First-principles data

With r2SCAN, we obtain for the P-Cd pair (PIn–CdIn) in ZB InP (charge -1, C1 symmetry, local vibrational mode: the 10th highest of 10, in a phonon gap) (remark: its lab check passed, but had no case like this) a harmonic wavenumber of 187 cm-1. With r2SCAN, we obtain for an unsupported (0001) film with a thickness of 2.2 nm, made of hexagonal NbSi2 (space group P6_222, no. 180) (10-atomic-layer-thick film) (remark: not checked against measurements) an excess energy over the bulk crystal (0 K) of 0.198 eV/atom and an excess energy per nominal surface area (0 K) of 2.38 J/m². Calculations on polar orthorhombic (Pca21) ZrO2 with Mg on 3.12% of the cation sites, compensating vacancies on 1.56% of the O sites and uncompensated vacancies on 1.56% of the O sites (stress-free, one quasi-random Zr31MgO62 cell, uniform polarization reversal through the tetragonal structure) with r2SCAN+rVV10 (remark: this method missed its lab check; real films switch at far lower fields) yield an intrinsic coercive field from the path's steepest slope (forward) of 8.6 MV/cm and an intrinsic coercive field from the path's steepest slope (backward) of 6.9 MV/cm. With r2SCAN+rVV10, we obtain for initially bare 4H-SiC(11-20), after adsorbing 7.5 O per nm² (1.07 nm² cell) (remark: a rebuilt layer, which a real surface needn't reach; from a provisional projection) a mean ICOHP of the intact back bonds to C before the modification (lifted surface Si bonded to 3 O of the added atoms) of -9.51 eV and a mean ICOHP of the intact back bonds to C after the modification (lifted surface Si bonded to 3 O of the added atoms) of -6.50 eV. Calculations on an In atom (bonded to 6 O at 2.13 to 2.27 Å) in non-crystalline In-Zn oxide of metal composition In:Zn = 1:1 (pristine, quenched model 6) with HSE06 on r2SCAN geometries (remark: such values missed their lab check, which had only other elements; a learned potential made the glass) yield a quadrupole coupling C_Q of ¹¹⁵In of -85 MHz. Calculations on the splitting of surface-bound Al(N(CH3)2)2(Me-amd) into the adsorbates Al(N(CH3)2)2 and Me-amd on RuAl(110) terminated by a mixed Al–Ru layer (Me-amd: N,N'-dimethylacetamidinate) with RPBE//rev-vdW-DF2 yield an energy of the transition state relative to the gas-phase reactant of 0.15 eV. Calculations on an ordered monolayer of the carboxylic acid C19H38O2 (R-COOH → RCOO* + H*, R = octadecyl, H* on a surface anion) on bare hex-La2O3(0001) (4.99 molecules per square nanometre, with 2 in the computational cell) with rev-vdW-DF2 (remark: this kind of calculation missed its lab check; such tilts were far too large; includes a rearrangement of the surface) yield a mean tilt of the tails from the surface normal of 40.5 degrees. With r2SCAN, we obtain for polar orthorhombic (Pca21) ZrO2 (in-plane lattice fixed to the polar phase's (011) plane at +2% biaxial strain, most stable orientation of this phase) (remark: not checked against measurements) a shortest edge of the pseudocubic cell of 5.079 Å, a middle edge of the pseudocubic cell of 5.117 Å and a longest edge of the pseudocubic cell of 5.392 Å. Calculations on SiMe3(NMe2) adsorbed on α-quartz SiO2(0001) with 9.7 F per nm² (molecularly adsorbed at 0.70 per nm²) with r2SCAN+rVV10 yield a net Bader charge on the adsorbate of 0.12 e and a vacuum level shift on adsorption of -1.20 eV. With PBEsol, we obtain for the band of the Si-Cl stretch of Cl bonded to Si (one mode per cell) at the reacting site after the step N-H* + SiMe3Cl → N-SiMe2Cl* + CH4 on β-Si3N4(0001) with 6.0 NH2/nm² and 6.0 NH/nm² (supercell cross-section 1.5 nm²) (remark: the product may have lower forms) a mean length of the stretching bonds of 2.113 Å. With r2SCAN+rVV10//rev-vdW-DF2, we obtain for the reaction CH3CHNHCH3* → CH3CNHCH3* + H* on Co/Si-terminated CoSi2(110) (remark: not checked against measurements) a reaction energy (each species adsorbed separately) of 0.48 eV. With r2SCAN, we obtain for an O atom (bonded to 3 Ga; 3.30 Å from the defect) at an O vacancy with one H 2.9 Å away (charge -1; as H on metal; the missing O was bonded to 3 Ga; the metals nearest to the vacant site are Ga at 1.3 Å, Ga at 1.6 Å, Ga at 2.6 Å, Ga at 3.5 Å and Ga at 3.5 Å) in non-crystalline Ga2O3 (remark: such values missed their lab check; a learned potential made the glass; metals trap two of the electrons) a quadrupole coupling C_Q of ¹⁷O of 5.73 MHz and a field-gradient asymmetry η of 0.55. With optB88-vdW//rev-vdW-DF2, we obtain for the reaction Al(N(CH3)2)Cl2* → AlCl2* + N(CH3)2* on Al/Cu-terminated η2-CuAl(001) (axes b < c < a) (remark: the same calculation in rev-vdW-DF2 missed its lab check) an activation barrier from the adsorbed reactant of 1.24 eV and an energy of the transition state relative to the gas-phase reactant of -1.50 eV. Calculations on C on Si's site near the interface of nitrided SiO2 on the polar faces of 4H-SiC (0.9 Å into the amorphous SiO2 from interface 2, the C face, (000-1), of 4H-SiC against nitrided SiO2, at a site bonded to 1 C + 3 O, Fermi level at the VBM of 4H-SiC, against graphite and Si) with HISS (remark: one site in one model; its depth differs with its charge; not checked against measurements) yield a formation energy (charge +1) of 5.38 eV and a formation energy (charge -1) of 9.99 eV. Calculations on a Ga atom (with a share of the trapped electrons; neighbours O at 1.87, 1.87 and 2.04 Å; nearest metal Zn at 2.40 Å; 1.45 Å from the defect) at an O vacancy with one H 2.7 Å away (charge -1; as H on metal; the missing O was bonded to 1 Ga and 2 Zn; the metals nearest to the vacant site are Ga at 1.4 Å, Zn at 1.8 Å, Ga at 2.9 Å, Zn at 3.4 Å and Ga at 3.7 Å) in amorphous InGaZnO4 of low density (5.53 g/cm³) with r2SCAN (remark: not checked against measurements; a learned potential made the glass; metals trap two of the electrons, and in HSE06 such forms are almost never as stable as charge +1; without the cell's charged background, about 0.2 eV higher per unit of positive charge; with the core hole its sign may differ) yield an initial-state Ga 1s binding-energy shift (relative to its element's mean in the defect-free film) of -0.35 eV and an initial-state Ga 1s binding-energy shift (relative to the same atom without the defect) of -0.20 eV. Calculations on (Mg, Ti)-codoped w-AlN with Mg on 16.7% and Ti on 16.7% of cation sites ((0001) film, +3% biaxial strain, one Al32Mg8Ti8N48 SQS, lowest-barrier unconstrained switching path found, 48 f.u.) with r2SCAN (remark: not checked against measurements) yield a switching barrier of 55.5 meV per formula unit. With r2SCAN on HSE06 geometries, we obtain for the N-Al pair (NO–AlZr) in ordered Hf0.5Zr0.5O2 (space group Pc, no. 7) (polar orthorhombic phase, Hf and Zr in alternate (001) planes, charge +1, spin 1/2, on the O site with 1 Hf and 2 Zr at a mean 2.11 Å, about C1 symmetry, nucleus: O with 1 Al at 1.92 Å and 2 Hf at 2.06 to 2.13 Å, 2.68 Å from the atom with the most spin) a quadrupole coupling eQVzz/h of ¹⁷O of 1.78 MHz and a net spin on the atom (in its Voronoi cell) of 0.019 electrons. With HSE06, we obtain for the vacancy-Be pair (VAs–BeAl) in zinc-blende AlAs (most favourable atomic arrangement for each defect charge) (remark: not checked against measurements) a lowest principal value of the elastic dipole (positive if it expands the crystal) (charge +2, Fermi level at the valence band top) of 3.0 eV, a middle principal value of the elastic dipole (positive if it expands the crystal) (charge +2, Fermi level at the valence band top) of 3.0 eV and a highest principal value of the elastic dipole (positive if it expands the crystal) (charge +2, Fermi level at the valence band top) of 4.2 eV. With r2SCAN+rVV10, we obtain for a substrate-free Hf0.5Zr0.5O2 film 6 cation layers thick, cut parallel to the (101) plane of the tetragonal P42/nmc crystal (Miller indices for a 3.6 × 3.6 × 5.2 Å cell, alternating Hf and Zr planes, unpassivated, 1 Sr_Hf + 1 V_O per 45 Å² cell, dopants in the surface cation layer) (remark: not checked against measurements; the doped film is only metastable) a mean change on doping in the bond vectors of cation layer 1 (counted from the face near the dopants) of 0.52 Å, a mean change on doping in the bond vectors of cation layer 2 (counted from the face near the dopants) of 0.43 Å, a mean change on doping in the bond vectors of cation layer 3 (counted from the face near the dopants) of 0.33 Å, a mean change on doping in the bond vectors of cation layer 4 (counted from the face near the dopants) of 0.17 Å, a mean change on doping in the bond vectors of cation layer 5 (counted from the face near the dopants) of 0.06 Å and a mean change on doping in the bond vectors of cation layer 6 (counted from the face near the dopants) of 0.05 Å. Calculations on the vacancy-Ca pair (VO–CaHf) in monoclinic HfO2 (O site with 3 Hf ligands, mean bond length 2.08 Å, net spin moment 0 μB when the charge is +2 and 1 μB when it is +1, metastable geometry at charge +1) with HISS (remark: one charge is never the lowest (negative U); the host also self-traps holes; such values missed their lab check) yield a vertical emission energy if radiative (hole capture at charge +1) of 3.24 eV and a vertical photoionization energy (hole release from charge +2) of 5.77 eV. Calculations on the metathesis reaction Ti(CH3)2I2 + Al(CH3)3 → Ti(CH3)3I + Al(CH3)2I in the gas phase with r2SCAN-D4//ωB97X-D3(BJ) (remark: not checked against measurements) yield a reaction enthalpy at 298 K of 21.0 kJ/mol. Calculations on an O atom (bonded to 3 In and 1 Zn; 3.65 Å from the defect) at interstitial H (charge -1; as H on metal; nearest metals In at 1.8 Å, In at 1.9 Å, In at 2.1 Å, Zn at 3.1 Å and In at 3.4 Å) in non-crystalline In-Zn oxide of metal composition In:Zn = 5:1 with r2SCAN (remark: such values missed their lab check; a learned potential made the glass; the structure isn't a minimum in HSE06; usually not the lowest form at this charge) yield a quadrupole coupling C_Q of ¹⁷O of 3.25 MHz and a field-gradient asymmetry η of 0.15. Calculations on gaseous ZnEt(CF3) (name: ethyl(trifluoromethyl)zinc) with binary-encounter-Bethe (BEB) theory on G0W0 levels//ωB97X-D3(BJ) (remark: not checked against measurements) yield an electron energy at the peak of the ionization cross section of 97 eV. With binary-encounter-Bethe (BEB) theory on G0W0 levels//ωB97X-D3(BJ), we obtain for gaseous Sn(OtBu) (name: (tert-butoxo)tin) (remark: not checked against measurements) a total electron-impact ionization cross section at 50 eV of 17.6 Å², a total electron-impact ionization cross section at 70 eV of 18.2 Å², a total electron-impact ionization cross section at 100 eV of 17.4 Å², a total electron-impact ionization cross section at 200 eV of 13.5 Å², a total electron-impact ionization cross section at 500 eV of 7.82 Å² and a total electron-impact ionization cross section at 1000 eV of 4.71 Å². With DD-PBE0 on HSE06 geometries, we obtain for the Be-Be pair (BeAl–BeAl) in wurtzite AlN (charge -1, spin 1/2, about Cs symmetry, nucleus: N with 1 Be at 1.84 Å and 3 Al at 1.86 Å, 2.75 Å from the atom with the most spin) an isotropic ¹⁴N hyperfine coupling a of 10.2 MHz, an axial ¹⁴N hyperfine coupling b (A∥ = a + 2b) of 3.69 MHz, a quadrupole coupling eQVzz/h of ¹⁴N of 0.45 MHz and a net spin on the atom (in its Voronoi cell) of 0.068 electrons. Calculations on the etch step (*N)(*O)2Si(NH2) + HCl(g) → (*O)2SiCl(NH2) + *NH (HCl breaking the Si-N back bond) on amorphous Si2N2O with NH2, OH and NH surface densities of 1.7, 3.4 and 3.4 nm⁻², respectively (site: Si, initial bonds: O 1.63 Å, O 1.64 Å, N 1.71 Å, N 1.72 Å, bond broken: 1.72 Å, cell area: 1.18 nm²) with transition-state theory on r2SCAN+rVV10 (remark: this method missed its lab check on barriers; a proton is already shared or passed in the adsorbed state; its edge-sharing tetrahedra may be unusually reactive; one patch of a glass that a learned potential made; one site of one small amorphous model; the surface is metastable, as it has a lower form) yield a log10 of the rate constant of crossing the barrier in s⁻¹ (from the adsorbed state, 25 °C) of -8.5, a log10 of the rate constant of crossing the barrier in s⁻¹ (from the adsorbed state, 250 °C) of 0.7 and a log10 of the rate constant of crossing the barrier in s⁻¹ (from the adsorbed state, 600 °C) of 5.7. Calculations on Be on Ga's site next to interstitial Li in zinc-blende GaAs (space group F-43m) (in its lowest form at each charge) with DD-r2SCAN yield a relaxation volume (charge 0) of -5.3 Å³, a slope of the formation energy with tensile biaxial strain in the (001) plane (charge 0) of 28 meV/%, a slope of the formation energy with tensile strain under uniaxial stress along [110] (charge 0, minimum over orientations) of 11 meV/% and a slope of the formation energy with tensile strain under uniaxial stress along [110] (charge 0, maximum over orientations) of 17 meV/%. With HSE06 on r2SCAN+rVV10 geometries, we obtain for tetragonal (P42/nmc) HfO2 co-doped with 6.25 at.% Al and 6.25 at.% Nb (cation basis) (+2% biaxial strain relative to the polar phase's (001) plane, lowest-energy orientation for this phase, one Hf28Al2Nb2O64 SQS cell) (remark: the same calculation in r2SCAN+rVV10 missed its lab check; the tetragonal cell is distorted, and is tetragonal only on average) an energy relative to the monoclinic film of 89.7 meV per formula unit. With r2SCAN+rVV10, we obtain for the etch step *Zn + *OH + HI(g) → *Zn-I + H2O(g) (HI turning OH into H2O) on hexagonal wurtzite ZnO(0001) hydroxylated to 5.6 bridging OH per nm² (supercell cross-section 1.08 nm²) (remark: the polar slab has an unscreened field) a calculated gap of the thin slab with its surface states (before the step) of 1.53 eV and a calculated gap of the thin slab with its surface states (after the step, with any gaseous product gone) of 1.60 eV. With r2SCAN ΔSCF on HSE06 geometries, we obtain for an O atom (bonded to 2 Si at 1.62 Å with an angle of 132°; 3.3 Å from the defect's centre; 2.5 Å into the amorphous SiO2 from the interface) at a Si dangling bond (backed by three Si, a centre of the Pb family) with added F (charge 0; 0.1 Å into the Si from the interface) in a stack of SiO2-on-silicon system with (110) substrate orientation (remark: atoms' shifts narrowly missed their lab check; one small model of the interface) a core-level O 1s binding-energy shift (relative to the mean line inside the amorphous SiO2 without the defect) of -0.37 eV. Calculations on the etch step (*Ge)GeF3 + HF(g) + HF(g) → *GeH + GeF4(g) + HF(g) (HF breaking the last Ge-Ge back bond, with a second HF as the proton's relay; once the site has reacted with 2 HF) on H-covered Ge(111) with one adatom bound to each topmost Ge (supercell cross-section 1.25 nm²) with rev-vdW-DF2//r2SCAN+rVV10 (remark: r2SCAN+rVV10 missed its lab check on barriers; a better way to the gas may need less; other bonds change too; the product probably lies well above its usual form) yield an overall barrier (largest rise from any state to a later one, desorption included) of 2.05 eV. Calculations on a surface Ti atom (bonded to 5 N, and to Zn of the adsorbate; level with the adsorbate-free surface's top heavy atom; one of 2 alike) beside the adsorbed product of the step ZnEt2 → ZnEt* + Et* on clean (100)-oriented TiN surface (areal coverage of 0.86 per square nanometer) with RPBE ΔSCF on r2SCAN+rVV10 geometries (remark: its lab check passed, but had no case like this; the product may have lower forms) yield a core-level Ti 2p3/2 binding-energy shift (relative to the substrate's own line) of -0.05 eV.